Simulation summary

gas-phase dissociative electron attachment e⁻ + Zn(OH)(hfac) → Zn(hfac)⁻ + OH, hfac: hexafluoroacetylacetonato by PBE0-D3(BJ)//ωB97X-D3(BJ) (remark: not checked against measurements) => thermochemical threshold energy at 0 K 1.63 eV
dissociative electron capture by gaseous AsFBr to give AsF⁻ and atomic bromine by B2GP-PLYP-D3(BJ)//ωB97X-D3(BJ) (remark: not checked against measurements) => thermochemical threshold energy at 0 K 1.75 eV
dissociative electron capture by gaseous WSF3 to give WSF2⁻ and atomic fluorine by PBE0-D3(BJ)//ωB97X-D3(BJ) (remark: not checked against measurements) => thermochemical threshold energy at 0 K 3.25 eV
the gas-phase dissociative electron attachment e⁻ + TaCl2(OMe) → TaCl2 + OCH3⁻ by CCSD(T)//ωB97X-D3(BJ) (remark: not checked against measurements; a ground state's spin is unsure) => thermochemical threshold energy at 0 K 3.59 eV
gas-phase reaction e + SiF2(NH2) → SiF(NH2) + F⁺ + 2e by CCSD(T)//ωB97X-D3(BJ) (remark: not checked against measurements) => thermochemical threshold energy at 0 K 21.84 eV
gas-phase ion-pair formation e⁻ + iPrNH2 → NHiPr⁺ (rearranged) + H⁻ + e⁻, parent molecule: isopropylamine by PBE0-D3(BJ)//ωB97X-D3(BJ) (remark: not checked against measurements) => thermochemical threshold energy at 0 K 8.35 eV
the gas-phase dissociative ionization e⁻ + TaF5(OMe2) → TaF4(OMe2)⁺ + F + 2 e⁻ by ωB97M-V//ωB97X-D3(BJ) (remark: not checked against measurements) => thermochemical threshold energy at 0 K 12.57 eV
gas-phase ion-pair formation e⁻ + InMeCl2 → InMeCl⁺ + Cl⁻ + e⁻ by PBE0-D3(BJ)//ωB97X-D3(BJ) (remark: not checked against measurements) => thermochemical threshold energy at 0 K 7.30 eV
gas-phase ion-pair formation e⁻ + GaMe2(SMe) → GaMe(SMe)⁺ + CH3⁻ + e⁻ by r2SCAN-D4//ωB97X-D3(BJ) (remark: not checked against measurements) => thermochemical threshold energy at 0 K 9.53 eV
gas-phase dissociative electron attachment e⁻ + InMeBr2 → InBr2⁻ + CH3 by r2SCAN-D4//ωB97X-D3(BJ) (remark: not checked against measurements) => thermochemical threshold energy at 0 K -0.87 eV
the gas-phase dissociative electron attachment e⁻ + Mg(CF3)Cl → MgCl + CF3⁻ by CCSD(T)//ωB97X-D3(BJ) (remark: not checked against measurements) => thermochemical threshold energy at 0 K 1.07 eV
gas-phase dissociative ionization e⁻ + MnCp(NH2) → MnCp + NH2⁺ + 2 e⁻ by B2GP-PLYP-D3(BJ)//ωB97X-D3(BJ) (remark: not checked against measurements) => thermochemical threshold energy at 0 K 14.32 eV
dissociative electron attachment to gas-phase SnFCl3 yielding Cl⁻ and SnFCl2 by r2SCAN-D4//ωB97X-D3(BJ) (remark: not checked against measurements) => thermochemical threshold energy at 0 K -0.09 eV
the gas-phase dissociative ionization e⁻ + RuOBr4 → RuBr4 + O⁺ + 2 e⁻ by CCSD(T)//ωB97X-D3(BJ) (remark: not checked against measurements; some of this molecule's thresholds have a large triples correction) => thermochemical threshold energy at 0 K 17.04 eV
electron-impact ion-pair formation from gas-phase AlH(CF3) yielding AlH⁺ and CF3⁻ by CCSD(T)//ωB97X-D3(BJ) (remark: not checked against measurements) => thermochemical threshold energy at 0 K 8.38 eV
gas-phase ion-pair dissociation e⁻ + OsOF2 → OsF2⁺ + O⁻ + e⁻ by r2SCAN-D4//ωB97X-D3(BJ) (remark: not checked against measurements) => thermochemical threshold energy at 0 K 14.15 eV